Crystal  Space group  Functional  Lowest zone-center optical phonon frequency (negative if imaginary) [cm⁻¹]
Re2Se3Te  P-6m2, no. 187  r²SCAN+rVV10  15.23